At the ωB97M-V//ωB97X-D3(BJ) level, the dissociation of gaseous W(CO)4(PF3)⁻ into W(CO)4⁻ and PF3 (remark: not checked against measurements) shows a 0 K dissociation energy of 2.16 eV.